{"compound": "Hf3Cu2Ag", "space_group": "#129", "method": "r²SCAN", "crystal density [g/cm3]": 12.08, "atomisation energy per atom [eV/atom]": 5.02, "density of states at the Fermi level [per eV per atom]": 0.633}
{"compound": "Mg2SiO4 (magnesium orthosilicate)", "space_group": "#148", "method": "HSE", "total magnetic moment per atom [Bohr magnetons per atom]": 0.00}
{"compound": "YBiO4", "space_group": "#88", "system": "(112) surface", "method": "HSE06, as a correction to r²SCAN+rVV10", "remark": "about 0.3 eV less on a face of like energy", "IP_HSE06 [eV]": 7.61, "EA (HSE06, most stable surface) [eV]": 4.85}
{"compound": "Cs2Cu4ScReTe4Se4", "space_group": "C2", "system": "(111) surface", "method": "r²SCAN", "surface energy γ [J/m²]": 0.24}